Calculated properties

crystal  space group  system  theory  result
cubic Sr2ZrTaO6  Fm-3m  -1.5% uniaxial strain along [110]  WC  density of states within about 0.2 eV of the Fermi level 0.192 states/eV per atom
NbIr2Al3  P4/mmm  on the lattice of NbNi2Al3  r²SCAN  mean distance to the nearest neighbour 2.555 Å; mean distance from the Ir site to its 8 nearest neighbours 2.520 Å